First-principles data

r²SCAN run on Ti (space group P63/mmc, hexagonal), vacancy-assisted Rh migration, on Ti's site, paired with a vacancy of Ti finished: magnetic moment of Rh (at the transition state) = 0 μB, relaxation volume (at the transition state) = -12.3 Å³, shortest Rh-Ti distance (at the transition state) = 2.33 Å